gaseous Fe(mmp)2 (mmp: 1-methoxy-2-methyl-2-propoxo) was studied in PBE0-D3(BJ), where its E_T − E_Q equals 55.8 kJ/mol.
gaseous Co(dmamp)3 (dmamp: 1-dimethylamino-2-methyl-2-propoxo) was studied in r2SCAN-D4//PBE0-D3(BJ) (remark: a ground state's spin is unsure), where its E_T − E_Q equals 9.3 kJ/mol and its energy of the broken-symmetry singlet relative to the quintet equals 41.5 kJ/mol.
gaseous Fe(Me-amd)2 (Me-amd: N,N'-dimethylacetamidinato) was studied in ωB97M(2)//PBE0-D3(BJ) (remark: a ground state's spin is unsure), where its E_T − E_Q equals -12.2 kJ/mol and its energy of the broken-symmetry singlet relative to the quintet equals 42.6 kJ/mol.
gaseous Fe(OAc)2 was studied in ωB97M(2)//PBE0-D3(BJ), where its E_T − E_Q equals 20.7 kJ/mol.